NaTlFe2Te4 (sodium thallium iron telluride) in C2
functional: PET-OMat-S (machine-learned potential)
remark: doubtful: it relaxed to a cell whose proportions differ from the given one's by over 8%
modulus of rigidity (Hill average): 2.80 GPa
Young's modulus E in the Hill approximation: 7.81 GPa
polycrystalline Poisson's ratio ν (Hill average): 0.395
speed of sound (longitudinal, polycrystalline): 1.674 km/s
transverse elastic wave velocity in the polycrystal: 0.699 km/s
Θ_D (elastic): 75.12 K

Li2Ba2ZrSe5 in C2/m
functional: PET-OMat-S (machine-learned potential)
modulus of rigidity (Hill average): 17.87 GPa
Young's modulus E in the Hill approximation: 45.46 GPa
ω_max(Γ) of the simulation cell: 382.3 cm^-1
polycrystalline Poisson's ratio ν (Hill average): 0.272
speed of sound (longitudinal, polycrystalline): 3.465 km/s
transverse elastic wave velocity in the polycrystal: 1.938 km/s

CoK2O2F in P-3m1
functional: PBEsol
modulus of rigidity (Hill average): 58.87 GPa
Young's modulus E in the Hill approximation: 148.1 GPa
C11: 186.0 GPa
C12: 59.05 GPa
C13: 56.02 GPa

Ta-Cd compound Ta8Cd in I4/mmm
functional: PET-OMat-S (machine-learned potential)
modulus of rigidity (Hill average): 51.95 GPa
Young's modulus E in the Hill approximation: 141.4 GPa
C11: 207.7 GPa
C12: 152.6 GPa
C13: 148.9 GPa
C33: 215.1 GPa

tetragonal zircon bismuth vanadium tetraoxide
functional: PET-OMAD-S (machine-learned potential)
modulus of rigidity (Hill average): 35.14 GPa
Young's modulus E in the Hill approximation: 95.82 GPa
C11: 195.3 GPa
C12: 44.29 GPa
C13: 82.99 GPa
C33: 269.5 GPa

Co-Al compound CoAl4 in I4/mmm
functional: PET-OMAD-S (machine-learned potential)
modulus of rigidity (Hill average): 48.99 GPa
Young's modulus E in the Hill approximation: 126.3 GPa
C11: 212.5 GPa
C12: 48.52 GPa
C13: 62.64 GPa
C33: 139.4 GPa

Al3Ga2InAs4Sb2 in Cm
functional: PET-OMat-S (machine-learned potential)
modulus of rigidity (Hill average): 30.78 GPa
Young's modulus E in the Hill approximation: 77.55 GPa
ω_max(Γ) of the simulation cell: 339.8 cm^-1
ΔE_mix vs. Cm In3Al3As4Sb2 and Cm Ga3Al3As4Sb2: 0.703 meV per atom
polycrystalline Poisson's ratio ν (Hill average): 0.260
theoretical Vickers hardness (H_v, empirical model): 4.648 GPa

Zr-Au-Zn compound Zr2AuZn in Cmmm
functional: PET-OMat-S (machine-learned potential)
modulus of rigidity (Hill average): 39.55 GPa
Young's modulus E in the Hill approximation: 105.9 GPa
polycrystalline Poisson's ratio ν (Hill average): 0.339
speed of sound (longitudinal, polycrystalline): 4.117 km/s
transverse elastic wave velocity in the polycrystal: 2.032 km/s
Θ_D (elastic): 253.3 K

TlGaCl5F in P1
functional: PET-MAD-S 1.6 (machine-learned potential)
modulus of rigidity (Hill average): 16.83 GPa
Young's modulus E in the Hill approximation: 42.75 GPa
ω_max(Γ) of the simulation cell: 444.3 cm^-1
ΔE_mix vs. R-3 TlGaF6 and R-3 TlGaCl6: 30.07 meV per atom
polycrystalline Poisson's ratio ν (Hill average): 0.270
speed of sound (longitudinal, polycrystalline): 3.480 km/s

ordered PbGe3.5Si0.5 in Imm2
functional: PET-OMAD-S (machine-learned potential)
modulus of rigidity (Hill average): 26.42 GPa
Young's modulus E in the Hill approximation: 67.92 GPa
ω_max(Γ) of the simulation cell: 342.5 cm^-1
polycrystalline Poisson's ratio ν (Hill average): 0.285
speed of sound (longitudinal, polycrystalline): 3.784 km/s
transverse elastic wave velocity in the polycrystal: 2.074 km/s

Hf2Nb2N3 (hafnium niobium nitride) in I4/mmm
functional: MACE-MPA-0 (machine-learned potential)
modulus of rigidity (Hill average): 108.0 GPa
Young's modulus E in the Hill approximation: 284.2 GPa
C11: 488.4 GPa
C12: 159.4 GPa
C13: 164.9 GPa
C33: 376.6 GPa

In-Sc-Os compound In3Sc2Os in P4/mmm
functional: SevenNet-0 (machine-learned potential)
remark: doubtful: the cell is unstable against strain in DFT
modulus of rigidity (Hill average): 11.11 GPa
Young's modulus E in the Hill approximation: 31.47 GPa
C11: 97.19 GPa
C12: 46.77 GPa
C13: 52.82 GPa
C33: 69.17 GPa